DFT results

When BaSrCaMoO6 [F-43m] is calculated with r2SCAN+rVV10, the DOS effective mass of electrons m_de is 2.46 mₑ, the hole density-of-states effective mass is 7.12 mₑ, the minimum CB to CB+1 separation ΔE_min around the CBM is 0.78 eV, the m*_e along the lightest axis is 0.95 mₑ, the electron effective mass in the heaviest direction is 0.95 mₑ and the abs(E_c↑ − E_c↓) is 0.00 eV.
We ran r2SCAN+rVV10 on C6N4S2Cl2 [P21/c] and found that its formation energy is 0.17 eV atom⁻¹.
We ran r²SCAN on Ba2Cu2CoO2S2 [I4/mmm] and found that its V/N is 17.3 Å³ per atom.
We ran r2SCAN+rVV10 on a (121)-oriented surface of lanthanum rhodium oxide (LaRhO3) [Pnma] and found that its E_surf is 1.78 J m⁻².
When LaPd2Ge [Pnma] is calculated with r²SCAN, the Wulff shape elongation is 1.04, the Wulff shape flatness is 1.11, the fraction of the Wulff shape covered by the predominant {hkl} family is 25 %, the mean surface energy of the equilibrium morphology is 1.083 J m⁻², the formation energy ΔE_f for a 5 nm crystallite is -0.744 eV atom⁻¹ and the sphericity of the equilibrium crystal shape is 0.95.
We ran r²SCAN on scandium gallium carbide (Sc3GaC) [Pm-3m] and found that its volumetric mass density is 4.04 g/cc, its ΔE vs. competing phases is -154 meV/atom, its cohesive energy E_c is 5.29 eV atom⁻¹ and its DOS at the Fermi level is 0.07 per eV per atom.
When thallium strontium telluride (Tl2SrTe2) [R-3m] is calculated with r2SCAN+rVV10, the formation energy is -0.99 eV atom⁻¹.
We ran r²SCAN on a (111)-oriented surface of molybdenum manganese carbide (Mo3Mn3C) [Fd-3m] (remark: on the Mo side of (111), next to Mo) and found that its dissociation barrier of adsorbed H2 (r2SCAN) is 0.09 eV and its H2 dissociation TS energy (r2SCAN) is -0.31 eV.